Compound	Space group	System	Method	Remark	Result
GeTe	Cmc21	with the lattice vectors of SiTe	r2SCAN+rVV10	-	avg. NN distance rNN 2.524 angstrom; average of the 4 shortest interatomic distances from the Ge site 2.524 angstrom
Rb2LiBi	Cmcm	-1% biaxial strain in the (001) plane	DFT (LDA)	-	energy difference ΔE with respect to the unstrained lattice 0.760 meV/atom; average in-plane stress (tensile positive) -0.294 GPa
CdGa4Bi4S	R3m	-	DFT (r2SCAN)	-	mean atomic volume 30.7 Å³ per atom
NbS	P-6m2	+2% biaxial strain in the (10-10) plane	DFT (r2SCAN)	-	frequency of the lowest Γ-point optical mode (negative values denote imaginary frequencies) 330.5 cm-1
ZrGa2	Cmcm	-	DFT (PBEsol)	-	frequency of the lowest Γ-point optical mode (negative values denote imaginary frequencies) 74.39 cm-1
In3AsO4	P63	-	SevenNet-0 (machine-learned potential)	-	C44 10.57 GPa; ν_VRH 0.272; longitudinal acoustic velocity (polycrystalline average) 2.393 km s⁻¹; transverse acoustic velocity vT in polycrystalline form 1.339 km s⁻¹; elastic-constant Debye temperature TD 159.1 K
Pt2Mo-type VNi2	-	+3% axial strain in the [001] direction	MEAM (force field)	-	frequency of the lowest Γ-point optical mode (negative values denote imaginary frequencies) 213.3 cm-1
CaB2SiS6	P1	-	DFT (r2SCAN)	-	mean atomic volume 18.3 Å³ per atom
BiIn3Se6	Pm	-	rVV10	-	frequency of the lowest Γ-point optical mode (negative values denote imaginary frequencies) 30.25 cm-1
V	Fddd	-	TM	-	mean density of states in a window of roughly ±0.2 eV centred on EF 1.355 states/eV per atom; mean Fermi velocity ⟨vF⟩ 3.720 10⁵ m/s
Cu2CdPbTe4	I-42m	-	MACE-MPA-0 (machine-learned potential)	-	mean atomic volume 32.1 Å³ per atom
Cs2HgPbSe4	I-4	-	DFT (r2SCAN)	-	electron band mass 0.37 m_0
CaSn2Pb2S5	Imm2	-	DFT (PBEsol)	-	E_f -0.84 eV atom⁻¹
NbGe2	I4/mmm	-	hybrid DFT (HSE06)	-	C13 84.17 GPa; C33 334.5 GPa; C44 160.8 GPa; ν_VRH 0.198; longitudinal acoustic velocity (polycrystalline average) 6.246 km s⁻¹; transverse acoustic velocity vT in polycrystalline form 3.834 km s⁻¹
CsSnI3	I4/mcm	-	PBEsol0	-	computed direct band gap 1.253 eV
BaSrMgB2S6	Cm	-	DFT (PBEsol)	-	mean atomic volume 21.2 Å³ per atom
NbRhGe	F-43m	+1% axial strain in the [110] direction	DFT (PBEsol)	doubtful	mean high-frequency relative permittivity 22.80; long-wavelength index of refraction (isotropic average) 4.775
CoPt2Cu	P4/mmm	-	DFT (LDA)	-	computed Eg 0.00 eV
Rb2YScS4	P2/m	-	HSE06+BSE	-	refractive index n at 589 nm with electron-hole interaction 2.501
Pb3S2BrCl	Cm	-	DFT (r2SCAN)	-	static εr 44.2
Zr4Mo4Al3Ga	Amm2	biaxially strained by +1.2% in the (001) plane	PET-OMat-S (machine-learned potential)	-	frequency of the lowest Γ-point optical mode (negative values denote imaginary frequencies) 56.89 cm-1
PdAlTe4	C2/m	-2.4% biaxial strain in the (001) plane	optB88-vdW	-	mean density of states in a window of roughly ±0.2 eV centred on EF 0.462 states/eV per atom; energy difference ΔE with respect to the unstrained lattice 7.965 meV/atom; average in-plane stress (tensile positive) -2.051 GPa
Al2TaNbO8	Imm2	-	DFT (PBEsol)	-	hole effective mass (harmonic mean over directions) 1.808 m_0; Hill-averaged shear modulus GH 115.6 GPa; VRH Young's modulus 295.9 GPa; highest Γ-point phonon frequency of the simulation cell 859.5 cm-1; mixing energy relative to AlNbO4 and AlTaO4 in the I41md structure 0.095 meV/atom; ν_VRH 0.280
WP	P63/mmc	NiAs-type input structure	optB88-vdW	-	E_f -0.29 eV atom⁻¹